DFT results

Ag2AlGaTe4 (P21) by DFT (r2SCAN) -> directionally averaged hole effective mass (harmonic mean) 0.775 m_0, formation energy referenced to the P21/c phases of AgGaTe2 and AgAlTe2 1.303 meV per atom
CdHg2S3 (Cc), Br_S (site 3 of 3), 1 in 18 by DFT (r2SCAN) -> energy of substitution 0.0 eV
VIr7 (Fm-3m) by DFT (r2SCAN) -> electronic DOS in a window of about ±0.4 eV centered on the Fermi energy 0.760 states/eV per atom
SrScAgSSe2 (Cmcm), (110) surface, 3.8 Å film by r2SCAN+D3(BJ)-ATM -> EA 3.6 eV
Si4GeSn3 (Pmm2), neutral Si_Sn (next to 1 Ge, 2 Si and 1 Sn), 32-atom cell by DFT (r2SCAN) -> average nearest-neighbor outward relaxation at the defect site -0.172 Å, maximum host-atom displacement Δr_max 0.177 Å
PbSnSSe (R-3m), (10-10) surface, 6.0 Å film by rSCAN -> ionization potential (IP) 5.0 eV
TaPd6Al (P4/mmm) by rMS-RPBEl -> electronic DOS in a window of about ±0.4 eV centered on the Fermi energy 0.208 states/eV per atom
YB2C (Pbam) by MS-B86bl -> electronic DOS in a window of about ±0.4 eV centered on the Fermi energy 0.196 states/eV per atom
Ni3AsS (Pmc21) by DFT (r2SCAN) -> cell length a 3.637 Å, lattice constant b 6.478 Å, c lattice constant 5.843 Å, mass density 6.828 g/cc, mean distance to the closest neighbouring atom 2.216 Å, shortest interatomic distance 2.185 Å
Cd3Zn2SeS4 (Cm) by DFT (r2SCAN) -> calculated band gap E_g 1.2 eV
In4Ga3Sb7 (I-4m2), Ge substituting for Ga (site 2 of 2), 1 in 6 by DFT (r2SCAN) -> cell length a 4.529 Å, c lattice constant 44.66 Å, mean dopant–neighbour distance over the 4 closest atoms 2.735 Å, ΔV/V (per-atom volumes) 0.919 %
HfZr5N3 (Cmmm), neutral Zr vacancy (site 3 of 4), 36-atom cell, from the pure elements by PET-MAD-S 1.6 (machine-learned potential) -> formation enthalpy 3.5 eV